Computed values

Calculations on substitutional gold on the zinc site in ZnMg₂O₃ [P2/m] (site fraction 1/8) with hybrid DFT (HSE06) (remark: doubtful) yield a calculated widest band gap in the vicinity of the Fermi level of 1.644 eV. Calculations on Re₂AgNaO₈ [I4̄] with DFT-PBEsol yield a static k value of 8.4. Calculations on substitutional gold on the platinum site (5-fold site) in Pt₂MoSi₃ [Pmc2₁] (site fraction 1/8) with DFT-PBEsol (remark: doubtful: it includes the strain energy of another functional's geometry) yield a ΔE_sub of 1.60 eV. Calculations on substitutional hafnium on the niobium site in WNbSi₄ [C2/m] (doped with 25% hafnium and biaxially strained by -3% in the (001) plane (tetragonal {101})) with DFT-PBEsol yield a DOS near E_F (about ±0.4 eV) of 0.255 states/eV per atom. Calculations on ordered Sc₀.₅Al₀.₅N [R3̄m] with DFT-PBE yield a lattice constant a of 3.055 Å, a length of lattice vector c of 14.81 Å, a crystal density of 4.159 g/cc, a mean NN distance of 2.127 Å and an average nearest-neighbor distance around Sc (CN = 6) of 2.209 Å. Calculations on In₃NPSb [P3m1] with DFT-PBEsol yield a bulk modulus of 62 GPa. With DFT-PBEsol, we obtain for substitutional chlorine on the sulfur site in aluminum sulfide [R3̄c] (site fraction 1/18) a calculated widest band gap in the vicinity of the Fermi level of 2.238 eV and a calculated energy separation between the highest filled and lowest empty states of 0.000 eV. Measurements on undoped Al2S3 (α, P61) find a band gap of 4.1 eV (300 K). Calculations on substitutional gold on the platinum site in Ni₂PdPtSi₄ [Pm] (site fraction 1/4) with DFT-PBE yield a DOS near E_F (about ±0.4 eV) of 0.313 states/eV per atom. Calculations on a nanosheet of boron nitride [P6̄m2] (2-layer slab) with rev-vdW-DF2 yield a cleavage energy E_cl of 0.38 J/m^2. Calculations on a neutral Cl interstitial in ZrNCl [R-3m] (24-atom cell) with PBE+D3(BJ) yield a greatest distance moved by any host atom of 0.518 Å. With DFT (r2SCAN), we obtain for the (010) face of NiCo₅Fe₆ [Cmmm] (11.9 Å thick) a mean NN distance of 2.414 Å, a z_max − z_min of the slab's atomic positions of 10.12 Å and a closest atom–atom distance of 2.340 Å. With DFT (r2SCAN), we obtain for Si substituting for As (site 1 of 2) in Rb3As5O9 [P31m] (1 in 10) a total magnetic moment per cell of 1 Bohr magnetons and a highest spin moment of any atom of 0.086 Bohr magnetons. Calculations on a neutral Al vacancy (4-fold site) in Al4SnO8 [C2/m] (26-atom cell) with PBE+D3(BJ) yield a total magnetic moment per cell of 3 Bohr magnetons and a highest spin moment of any atom of 0.610 Bohr magnetons. Calculations on substitutional cadmium on the indium site (site 6 of 6) in In₃As₂Sb [P1] (site fraction 1/12) with DFT-PBEsol yield a calculated energy separation between the highest filled and lowest empty states of 0.000 eV. Calculations on the (100) surface of PtNiGeSi [Pmn21] (5.4 Å film) with DFT-PBE yield a WF of 4.63 eV. With DFT-PBEsol, we obtain for the (11-20) surface of Cd2SeTe [R3m] (6.7 Å film) a mean NN distance of 2.642 Å, a z_max − z_min of the slab's atomic positions of 5.021 Å and a closest atom–atom distance of 2.575 Å.